DFT results

Compound & Case & Method & Remark & Greatest force pulling the fragment of 1 Al and 1 Cl back [eV/Å] & Rise of the fragment of 1 Al and 1 Cl at the greatest force [Å] & Angle of its flight from the normal (as the fragment of 1 Al and 1 Cl comes clear) [degrees] & Kinetic energy of its lateral motion (as the fragment of 1 Al and 1 Cl comes clear) [eV] & Kinetic energy of its rotation and vibration (as the fragment of 1 Al and 1 Cl comes clear) [eV] & Kinetic energy of the slab (as the fragment of 1 Al and 1 Cl comes clear) [eV] \\
\hline
reconstructed amorphous Al2O3 with OH, then OH replaced by Cl at 5.4 per nm² & recoil ejection of AlCl from the surface, kick along the outward normal to the group fragment of 1 Al and 1 Cl as a whole with ligands that it shared with its neighbours, which has 3 Al-O and 1 Cl-Al bonds to the surface and whose Al lies 3.80 Å below the highest atom, 1.11 nm² cell at 0 K, one trajectory after a recoil of 28.84 eV & r2SCAN molecular dynamics & a learned potential made the glass & 7.06 & 1.22 & 14 & 0.50 & 1.47 & 3.25 \\